* CaAs$_2$ (space group Cmcm): r²SCAN (remark: doubtful) density of states within about 0.2 eV of the Fermi energy 0.179 states/eV per atom